First-principles data

[r²SCAN] Tm3Cu4Ge4 in Immm: density of electronic states at ε_F = 0.19 per eV per atom
[r²SCAN] CaPb3 in Pm-3m: density of electronic states at ε_F = 0.26 per eV per atom
[r²SCAN] MgPtSi in Pnma: density of electronic states at ε_F = 0.27 per eV per atom
[r²SCAN] Zr5FeSb3 in P6_3/mcm: density of electronic states at ε_F = 0.56 per eV per atom
[r²SCAN] Cu3Ta14S24 in P1: density of electronic states at ε_F = 0.24 per eV per atom
[r²SCAN] ZrNbIn2 in P4/mmm: density of electronic states at ε_F = 0.43 per eV per atom
[r²SCAN] Y2VCo16 in R3m: density of electronic states at ε_F = 0.91 per eV per atom
[r²SCAN] ScMgAl in P63/mmc: density of electronic states at ε_F = 0.28 per eV per atom
[r²SCAN] V4WRh in C2/m: density of electronic states at ε_F = 0.57 per eV per atom
[r²SCAN] ZrTaMnFe in F-43m: density of electronic states at ε_F = 0.35 per eV per atom
[r²SCAN] Sr3LaIn2 in Pmc2_1: density of electronic states at ε_F = 1.10 per eV per atom
[r²SCAN] Fe2Ni8Rh in C2/m: density of electronic states at ε_F = 0.86 per eV per atom
[r²SCAN] Ru3B in Cmcm: density of electronic states at ε_F = 0.78 per eV per atom
[r²SCAN] Y2Ga3Si in Pmm2: density of electronic states at ε_F = 0.30 per eV per atom
[r2SCAN+rVV10] CaY6Te8 in Fm-3m: density of electronic states at ε_F = 0.32 per eV per atom
[r²SCAN] Sc8Hf in I4/mmm: density of electronic states at ε_F = 1.30 per eV per atom
[r2SCAN+rVV10] C24H12Cl4N4O2S8 in P-1: density of electronic states at ε_F = 0.097 per eV per atom
[r²SCAN] Ni4Ir2GaSi in P-4m2: density of electronic states at ε_F = 0.88 per eV per atom
[r²SCAN] WNi4Ru in F-43m: density of electronic states at ε_F = 0.46 per eV per atom
[r²SCAN] SrPtSi2 in R-3m: density of electronic states at ε_F = 0.27 per eV per atom
[r²SCAN] Pd3Pt2Ag3 in Immm: density of electronic states at ε_F = 0.68 per eV per atom
[r2SCAN+rVV10] Bi2Sn5S8 in P-3m1: density of electronic states at ε_F = 0.010 per eV per atom
[r²SCAN] SrMgAgAl2 in Imm2: density of electronic states at ε_F = 0.45 per eV per atom
[r²SCAN] MnNiSb4 in P2/m: density of electronic states at ε_F = 0.39 per eV per atom
[r²SCAN] CaCu2GaGe in Imm2: density of electronic states at ε_F = 0.35 per eV per atom
[r²SCAN] Ti2NiRu in P4/mmm: density of electronic states at ε_F = 0.55 per eV per atom
[r²SCAN] SrPd3Si in Imma: density of electronic states at ε_F = 0.40 per eV per atom
[r²SCAN] Y3RhCu2 in P-3m1: density of electronic states at ε_F = 0.68 per eV per atom
[r²SCAN] TiZn2In in P4/mmm: density of electronic states at ε_F = 0.42 per eV per atom
[r²SCAN] SrPt3Sn2 in P6/mmm: density of electronic states at ε_F = 0.76 per eV per atom
[r²SCAN] BaCaRh4 in F-43m: density of electronic states at ε_F = 0.81 per eV per atom
[r²SCAN] Sc2SnC in P6_3/mmc: density of electronic states at ε_F = 0.41 per eV per atom